Formula  Symmetry  Case  Method  Remark  Result
Si(100)-(2×1), with one F on each dimer atom  -  etch step (*Si)2(*SiF)SiF + H2O(g) → (*Si)2(*SiF)Si(OH) + HF(g) (H2O replacing F), 1.18 nm² cell  transition-state theory on HSE06-D3(BJ)//r2SCAN+rVV10 with a ωB97M-V cluster correction  r2SCAN+rVV10 missed its lab check on barriers  log base 10 of the number of barrier crossings per second per open site from the gas at 25 °C and 1 Torr -8.7; log base 10 of the number of barrier crossings per second per open site from the gas at 250 °C and 1 Torr -4.0; log base 10 of the number of barrier crossings per second per open site from the gas at 600 °C and 1 Torr -1.4; base-10 logarithm of the first-order rate constant in s⁻¹ for reaction of the adsorbed reactant at 25 °C -7.0; base-10 logarithm of the first-order rate constant in s⁻¹ for reaction of the adsorbed reactant at 250 °C 1.2; base-10 logarithm of the first-order rate constant in s⁻¹ for reaction of the adsorbed reactant at 600 °C 5.5
amorphous MoO3 with 4.1 × 10¹⁴ OH/cm² (model of Mo native oxide)  -  reaction Ru(tmm)(CO)3 → Ru(tmm)(CO)2* + CO (Ru(tmm)(CO)3 = tricarbonyl(trimethylenemethane)ruthenium) at a full inhibitor layer of acetic acid (bound by AcOH + OH* → C2H3O2* + H2O; 4.1 per nm²), less one molecule per cell,, A = 1.46 nm² per cell  rev-vdW-DF2//r2SCAN+rVV10  not checked against measurements; a structure isn't fully relaxed; one patch of a glass that a learned potential made; the reference layer relaxed to a lower form; the separated products may be too high  reaction energy including product desorption, relative to the separated reactants 0.76 eV
cubic vanadium  No. 229  (112) coherent twin boundary, laterally shifted from the ideal geometry, 3% out-of-plane tension, constant-stress work term included  LDA on r2SCAN geometries  not checked against measurements  fault energy per unit area 257 mJ/m²
reaction 3 Rh(C2H4)2Cp(g) + 4 SiH3N(CH3)2(g) → Rh3Si4(s) + 3 CpH(g) + 4 CH3NCH2(g) + 6 C2H4(g) + 13/2 H2(g)  -  -  r2SCAN+rVV10//rev-vdW-DF2  this method missed its lab check, putting depositions too far uphill  E_elec(products) − E_elec(reactants) 2.09 eV; Gibbs free energy change at 200 °C for gaseous reactants and products each at 1 bar -7.03 eV; Gibbs free energy change at 300 °C for gaseous reactants and products each at 1 bar -8.71 eV; Gibbs free energy change at 400 °C for gaseous reactants and products each at 1 bar -10.38 eV